DFT results

HSE06 hybrid DFT run on wurtzite-stannite Cu2ZnSnS4 finished: net spin moment = 0.00 Bohr magnetons per atom
r2SCAN meta-GGA run on CuGaSi2P4 (space group Pc) finished: net spin moment = 0.00 Bohr magnetons per atom
r2SCAN meta-GGA run on GdSn2TaV8O28 (space group No. 4) (remark: the magnetic order is undecided) finished: net spin moment = 0.17 Bohr magnetons per atom
r2SCAN+rVV10 run on La3BiN (space group Cmcm) finished: net spin moment = 0.00 Bohr magnetons per atom
HSEsol run on Bi2Mg7Be16Te23 (space group No. 1) finished: net spin moment = 0.00 Bohr magnetons per atom
r2SCAN+rVV10 run on Ag2BeSiS4 (space group No. 7) finished: net spin moment = 0.00 Bohr magnetons per atom
r2SCAN meta-GGA run on Sc2HfC3 (space group No. 71) finished: net spin moment = 0.00 Bohr magnetons per atom
r2SCAN meta-GGA run on Mn4NiSb4 (space group No. 87) finished: net spin moment = 0.00 Bohr magnetons per atom
HSE06 hybrid DFT run on Nd3TaO7 (space group No. 63) (remark: 4f moments left out) finished: net spin moment = 0.00 Bohr magnetons per atom
r2SCAN meta-GGA run on Lu3AuO6 (space group No. 2) finished: net spin moment = 0.00 Bohr magnetons per atom
r2SCAN+rVV10 run on ZnSnBiSb (space group No. 160) finished: net spin moment = 0.00 Bohr magnetons per atom
r2SCAN meta-GGA run on TiTa6V12WS38 (space group P3) (remark: the magnetic order is undecided) finished: net spin moment = 0.32 Bohr magnetons per atom
r2SCAN+rVV10 run on NbS (space group P4/nmm) finished: net spin moment = 0.00 Bohr magnetons per atom
r2SCAN meta-GGA run on RbSrCl3 (space group Pnma) finished: net spin moment = 0.00 Bohr magnetons per atom
r2SCAN meta-GGA run on KSr3Ir6O19 (space group No. 146) finished: net spin moment = 0.00 Bohr magnetons per atom
r2SCAN+rVV10 run on YSc2Ge6SbTe12 (space group No. 12) finished: net spin moment = 0.00 Bohr magnetons per atom
r2SCAN+rVV10 run on Rb8PbBr7 (space group No. 215) finished: net spin moment = 0.00 Bohr magnetons per atom
r2SCAN meta-GGA run on Tl4Zr2Si3O12 (space group No. 167) finished: net spin moment = 0.00 Bohr magnetons per atom
r2SCAN meta-GGA run on La2ZnGeO2 (space group No. 194) finished: net spin moment = 0.00 Bohr magnetons per atom
r2SCAN+rVV10 run on Li4ZnGa2SnO8 (space group No. 96) finished: net spin moment = 0.00 Bohr magnetons per atom
r2SCAN meta-GGA run on Ba2Ac2FeCrTi2O12 (space group No. 122) finished: net spin moment = 0.00 Bohr magnetons per atom
r2SCAN+rVV10 run on Tl2LaSb4O12Cl (space group No. 148) finished: net spin moment = 0.00 Bohr magnetons per atom
DFT-LDA run on Hf6Pd16Ge7 (space group No. 225) finished: net spin moment = 0.00 Bohr magnetons per atom
B3LYP run on Bi5TiSi5BO21 (space group No. 1) finished: net spin moment = 0.00 Bohr magnetons per atom